Computed values

Compound	Space group	Theory	Result
orthorhombic HfTaCo	Ima2, orthorhombic	DFT-r2SCAN	n(Hf 5d) per atom summed over filled states 3.1; hafnium 5d band centre (filled states only, Fermi level at zero) -2.05 eV; n(Ta 5d) per atom summed over filled states 4.0; tantalum 5d band centre (filled states only, Fermi level at zero) -1.98 eV; n(Co 3d) per atom summed over filled states 7.9; cobalt 3d band centre (filled states only, Fermi level at zero) -2.01 eV
hexagonal K3LaTe2O9	P63/mmc, hexagonal	DFT-r2SCAN	n(K 3p) per atom summed over filled states 6.0; mean energy of the filled potassium 3p states measured from the valence band edge -11.74 eV; n(La 5d) per atom summed over filled states 1.2; mean energy of the filled lanthanum 5d states measured from the valence band edge -2.74 eV; n(La 4f) per atom summed over filled states 0.2; mean energy of the filled lanthanum 4f states measured from the valence band edge -1.79 eV
tetragonal TiTa2Au	P4mm, tetragonal	DFT-r2SCAN	n(Ti 3d) per atom summed over filled states 2.9; titanium 3d band centre (filled states only, Fermi level at zero) -1.46 eV; n(Ta 5d) per atom summed over filled states 4.1; tantalum 5d band centre (filled states only, Fermi level at zero) -1.93 eV; n(Au 5d) per atom summed over filled states 9.5; gold 5d band centre (filled states only, Fermi level at zero) -5.49 eV
Sc2Co	I4/mcm	DFT-r2SCAN	n(Sc 3d) per atom summed over filled states 1.9; scandium 3d band centre (filled states only, Fermi level at zero) -1.57 eV; n(Co 3d) per atom summed over filled states 8.0; cobalt 3d band centre (filled states only, Fermi level at zero) -1.82 eV
tetragonal LaY2Al3	P4/mmm, tetragonal	DFT-r2SCAN	n(Al 3p) per atom summed over filled states 2.1; aluminum 3p band centre (filled states only, Fermi level at zero) -2.03 eV
Ba2Pd6GeSb	C2/m	DFT-r2SCAN	n(Ge 4p) per atom summed over filled states 3.0; germanium 4p band centre (filled states only, Fermi level at zero) -3.21 eV; n(Sb 5s) per atom summed over filled states 1.6; antimony 5s band centre (filled states only, Fermi level at zero) -10.10 eV; n(Sb 5p) per atom summed over filled states 3.8; antimony 5p band centre (filled states only, Fermi level at zero) -3.26 eV
Y2MnPt3Ge4	P-4m2	DFT-r2SCAN	n(Y 4d) per atom summed over filled states 2.0; yttrium 4d band centre (filled states only, Fermi level at zero) -2.74 eV; n(Mn 3d) per atom summed over filled states 5.6; manganese 3d band centre (filled states only, Fermi level at zero) -3.17 eV; n(Pt 5d) per atom summed over filled states 9.0; platinum 5d band centre (filled states only, Fermi level at zero) -4.09 eV
tetragonal KCo2Se2	I4/mmm, tetragonal	DFT-r2SCAN	n(K 3p) per atom summed over filled states 6.0; mean energy of the filled potassium 3p states measured from the valence band edge -15.04 eV; n(Co 3d) per atom summed over filled states 7.7; mean energy of the filled cobalt 3d states measured from the valence band edge -2.47 eV; n(Se 4p) per atom summed over filled states 4.9; mean energy of the filled selenium 4p states measured from the valence band edge -4.00 eV
Rb2AuTaSe4	Fddd	r2SCAN+rVV10	n(Rb 4p) per atom summed over filled states 6.0; mean energy of the filled rubidium 4p states measured from the valence band edge -10.78 eV; n(Au 5d) per atom summed over filled states 9.6; mean energy of the filled gold 5d states measured from the valence band edge -3.57 eV; n(Ta 5d) per atom summed over filled states 3.8; n(Se 4p) per atom summed over filled states 4.7
orthorhombic BaPdSc2Se4	Cmcm, orthorhombic	DFT-r2SCAN	n(Ba 5p) per atom summed over filled states 6.0; mean energy of the filled barium 5p states measured from the valence band edge -13.37 eV; n(Pd 4d) per atom summed over filled states 9.3; mean energy of the filled palladium 4d states measured from the valence band edge -2.57 eV; n(Sc 3d) per atom summed over filled states 1.7; n(Se 4p) per atom summed over filled states 4.9
orthorhombic SrSi	Pnma, orthorhombic	DFT-r2SCAN	n(Si 3p) per atom summed over filled states 3.6; silicon 3p band centre (filled states only, Fermi level at zero) -2.57 eV
Rb2Cu2Cl5	Ima2	r2SCAN+U+rVV10	n(Rb 4p) per atom summed over filled states 6.0; rubidium 4p band centre (filled states only, Fermi level at zero) -9.82 eV; n(Cu 3d) per atom summed over filled states 9.6; copper 3d band centre (filled states only, Fermi level at zero) -2.85 eV; n(Cl 3p) per atom summed over filled states 5.6; chlorine 3p band centre (filled states only, Fermi level at zero) -2.94 eV
tetragonal Sr2PdZn4Ge3	P-4m2, tetragonal	DFT-r2SCAN	n(Pd 4d) per atom summed over filled states 9.6; palladium 4d band centre (filled states only, Fermi level at zero) -2.97 eV; n(Zn 3d) per atom summed over filled states 10; zinc 3d band centre (filled states only, Fermi level at zero) -7.68 eV; n(Ge 4s) per atom summed over filled states 1.7; germanium 4s band centre (filled states only, Fermi level at zero) -8.72 eV
rhombohedral Hg5Te4Se	R3m, rhombohedral	r2SCAN+rVV10	n(Se 4p) per atom summed over filled states 4.9; selenium 4p band centre (filled states only, Fermi level at zero) -2.81 eV
monoclinic V3O7	P21, monoclinic	r2SCAN+U	n(V 3d) per atom summed over filled states 2.8; mean energy of the filled vanadium 3d states measured from the valence band edge -4.34 eV; n(O 2p) per atom summed over filled states 4.8; mean energy of the filled oxygen 2p states measured from the valence band edge -3.79 eV
orthorhombic Cr2CoB2	Cmmm, orthorhombic	DFT-r2SCAN	n(Cr 3d) per atom summed over filled states 5.2; chromium 3d band centre (filled states only, Fermi level at zero) -2.70 eV; n(Co 3d) per atom summed over filled states 7.6; cobalt 3d band centre (filled states only, Fermi level at zero) -2.85 eV; n(B 2p) per atom summed over filled states 2.6; boron 2p band centre (filled states only, Fermi level at zero) -5.42 eV
monoclinic Mg3AgAu	C2/m, monoclinic	DFT-r2SCAN	n(Ag 4d) per atom summed over filled states 9.9; silver 4d band centre (filled states only, Fermi level at zero) -5.39 eV; n(Au 5d) per atom summed over filled states 9.8; gold 5d band centre (filled states only, Fermi level at zero) -5.17 eV
orthorhombic C18H10N2SSe	Pmn21, orthorhombic	r2SCAN+rVV10	n(C 2p) per atom summed over filled states 2.8; mean energy of the filled carbon 2p states measured from the valence band edge -5.30 eV; n(H 1s) per atom summed over filled states 0.7; mean energy of the filled hydrogen 1s states measured from the valence band edge -6.21 eV; n(N 2p) per atom summed over filled states 3.5; mean energy of the filled nitrogen 2p states measured from the valence band edge -3.87 eV
orthorhombic LaPtAu	Imm2, orthorhombic	DFT-r2SCAN	n(La 5d) per atom summed over filled states 2.0; lanthanum 5d band centre (filled states only, Fermi level at zero) -3.08 eV; n(La 4f) per atom summed over filled states 0.2; lanthanum 4f band centre (filled states only, Fermi level at zero) -2.50 eV; n(Pt 5d) per atom summed over filled states 9.1; platinum 5d band centre (filled states only, Fermi level at zero) -2.94 eV
Ca3Pd2Ag7	R-3m	DFT-r2SCAN	n(Pd 4d) per atom summed over filled states 9.6; palladium 4d band centre (filled states only, Fermi level at zero) -2.22 eV; n(Ag 4d) per atom summed over filled states 9.9; silver 4d band centre (filled states only, Fermi level at zero) -5.03 eV
trigonal TlHgGaF6	P312, trigonal	DFT-r2SCAN	n(Ga 4s) per atom summed over filled states 0.4; mean energy of the filled gallium 4s states measured from the valence band edge -6.18 eV; n(Ga 4p) per atom summed over filled states 0.6; mean energy of the filled gallium 4p states measured from the valence band edge -4.05 eV; n(F 2p) per atom summed over filled states 5.6; mean energy of the filled fluorine 2p states measured from the valence band edge -2.95 eV
tetragonal Ba5B4TeO14	P4/mnc, tetragonal	DFT-r2SCAN	n(Ba 5p) per atom summed over filled states 5.9; mean energy of the filled barium 5p states measured from the valence band edge -10.36 eV; n(B 2p) per atom summed over filled states 1.1; mean energy of the filled boron 2p states measured from the valence band edge -4.03 eV; n(Te 5s) per atom summed over filled states 0.7; mean energy of the filled tellurium 5s states measured from the valence band edge -9.85 eV
tetragonal LaMg2GaSi	I4mm, tetragonal	DFT-r2SCAN	n(Ga 4p) per atom summed over filled states 2.9; gallium 4p band centre (filled states only, Fermi level at zero) -2.27 eV; n(Si 3p) per atom summed over filled states 3.5; silicon 3p band centre (filled states only, Fermi level at zero) -2.66 eV
ZrTi5Rh6	Cmmm	DFT-r2SCAN	n(Zr 4d) per atom summed over filled states 3.0; zirconium 4d band centre (filled states only, Fermi level at zero) -2.76 eV; n(Ti 3d) per atom summed over filled states 2.8; titanium 3d band centre (filled states only, Fermi level at zero) -2.53 eV; n(Rh 4d) per atom summed over filled states 8.3; rhodium 4d band centre (filled states only, Fermi level at zero) -3.34 eV
tetragonal ScPdAgAu	I-4m2, tetragonal	DFT-r2SCAN	n(Sc 3d) per atom summed over filled states 1.8; scandium 3d band centre (filled states only, Fermi level at zero) -2.67 eV; n(Pd 4d) per atom summed over filled states 9.4; palladium 4d band centre (filled states only, Fermi level at zero) -3.11 eV; n(Ag 4d) per atom summed over filled states 9.8; silver 4d band centre (filled states only, Fermi level at zero) -5.36 eV
monoclinic Pr3GeO5(PO4)	P21/c, monoclinic	DFT-r2SCAN	n(Pr 5d) per atom summed over filled states 1.1; mean energy of the filled praseodymium 5d states measured from the valence band edge -2.29 eV; n(Ge 4s) per atom summed over filled states 0.6; mean energy of the filled germanium 4s states measured from the valence band edge -6.09 eV; n(Ge 4p) per atom summed over filled states 1.0; mean energy of the filled germanium 4p states measured from the valence band edge -3.29 eV
tetragonal Sr2MnPt4Sb3	P-4m2, tetragonal	DFT-r2SCAN	n(Sb 5p) per atom summed over filled states 3.7; antimony 5p band centre (filled states only, Fermi level at zero) -3.97 eV
orthorhombic NaMg2IO6	Pnnm, orthorhombic	DFT-r2SCAN	n(I 5p) per atom summed over filled states 1.4; mean energy of the filled iodine 5p states measured from the valence band edge -6.11 eV; n(O 2p) per atom summed over filled states 5.2; mean energy of the filled oxygen 2p states measured from the valence band edge -2.38 eV
tetragonal VFe6Sn	P4/mmm, tetragonal	DFT-r2SCAN	n(V 3d) per atom summed over filled states 3.9; vanadium 3d band centre (filled states only, Fermi level at zero) -2.67 eV; n(Fe 3d) per atom summed over filled states 6.8; iron 3d band centre (filled states only, Fermi level at zero) -2.79 eV; n(Sn 5s) per atom summed over filled states 1.4; tin 5s band centre (filled states only, Fermi level at zero) -9.02 eV
tetragonal Hf2GeAs	P4/mmm, tetragonal	DFT-r2SCAN	n(Hf 5d) per atom summed over filled states 3.0; hafnium 5d band centre (filled states only, Fermi level at zero) -3.47 eV; n(Ge 4s) per atom summed over filled states 1.3; germanium 4s band centre (filled states only, Fermi level at zero) -9.45 eV; n(Ge 4p) per atom summed over filled states 3.1; germanium 4p band centre (filled states only, Fermi level at zero) -3.14 eV
hexagonal SrNi2Al	P63/mmc, hexagonal	DFT-r2SCAN	n(Ni 3d) per atom summed over filled states 9.0; nickel 3d band centre (filled states only, Fermi level at zero) -1.72 eV; n(Al 3p) per atom summed over filled states 2.7; aluminum 3p band centre (filled states only, Fermi level at zero) -2.68 eV
Y3IrPt2In2Sn	Amm2	DFT-r2SCAN	n(Y 4d) per atom summed over filled states 2.0; yttrium 4d band centre (filled states only, Fermi level at zero) -2.59 eV; n(Ir 5d) per atom summed over filled states 8.1; iridium 5d band centre (filled states only, Fermi level at zero) -2.44 eV; n(Pt 5d) per atom summed over filled states 9.0; platinum 5d band centre (filled states only, Fermi level at zero) -3.38 eV